When the [Ca(C₂H₅O₇P₂)(H₂O)₆]⁻ anion in water (capped trigonal prismatic, singlet, ligand bound by 1 phosphoryl O, protonated at alcohol O and phosphoryl O; ligand, in any protonation state: 1-hydroxyethane-1,1-diphosphonate) is calculated with B3LYP-D4/C-PCM with 12 explicit outer waters, the mean Ca–O_phosphoryl distance is 2.285 Å, the average Ca–OH₂ bond length is 2.482 Å, the no. of H-bonds donated to outer H₂O is 10 and the number of H-bonds accepted from outer-shell waters is 9.